Sc6SeS5 [C2/m], oxygen-for-sulfur substitution (site 2 of 3), substitution level 1/20 | r²SCAN | lattice constant a 6.399 Å | lattice constant b 11.10 Å | lattice constant c 6.401 Å | mean distance from the doped site to its 6 nearest neighbours 2.413 Å | change in volume per atom -1.551 %
Ti5Ru4Cu [P4/m] | r²SCAN | lattice constant a 6.839 Å | lattice constant c 3.076 Å
chalcopyrite CuInSe2 [I-42d], As substituting for Se, 1 in 16 | r²SCAN | lattice constant a 5.785 Å | lattice constant c 11.72 Å | mean distance from the doped site to its 4 nearest neighbours 2.461 Å | change in volume per atom -0.214 %
rhombohedral BiFeO3 [R3c], P substituting for Bi, 1 in 8 | HSE06 | lattice constant a 5.573 Å | lattice constant c 14.18 Å | mean distance from the doped site to its 6 nearest neighbours 2.257 Å | change in volume per atom 1.219 %
Hf5Co2Pt [Fmmm], Pd substituting for Pt, 1 in 4 | r²SCAN | lattice constant a 9.047 Å | lattice constant b 9.768 Å | lattice constant c 13.01 Å | mean distance from the doped site to its 10 nearest neighbours 2.942 Å | change in volume per atom 0.003 %
Sr5InGe2 [Fmmm] | r²SCAN | lattice constant a 11.77 Å | lattice constant b 11.77 Å | lattice constant c 16.30 Å
Ru7Co3 [P-6m2] | r²SCAN | lattice constant a 2.671 Å | lattice constant c 20.74 Å
ordered Hf0.2Zr0.8C [C2/m] | r²SCAN | lattice constant a 5.753 Å | lattice constant b 3.322 Å | lattice constant c 13.70 Å
Fe7Rh [Im-3m] | r²SCAN | lattice constant a 5.800 Å
MgPt4PdSb [P4/mmm] | r²SCAN | lattice constant a 3.960 Å | lattice constant c 7.541 Å
Au8CuGe2 [C2/m] | r²SCAN | lattice constant a 8.078 Å | lattice constant b 10.72 Å | lattice constant c 4.927 Å
Zr4C2NO [R-3m] | r²SCAN | lattice constant a 3.285 Å | lattice constant c 32.39 Å
ordered Mg0.25Zn0.75O [Pmc21] | r²SCAN | lattice constant a 3.251 Å | lattice constant b 11.24 Å | lattice constant c 5.191 Å
ZrPtSe4 [C2/m] | r2SCAN+D3(BJ) | lattice constant a 13.97 Å | lattice constant b 3.741 Å | lattice constant c 12.46 Å
CrAl2, thin (001)-oriented layer, ≈12-Å-thick layer | PBEsol | lattice constant a 3.825 Å | lattice constant b 3.825 Å | mean distance to the nearest neighbour 2.634 Å | height between the outermost atoms 9.982 Å
NbWTi2C4 [R-3m] | r²SCAN | lattice constant a 3.088 Å | lattice constant c 30.43 Å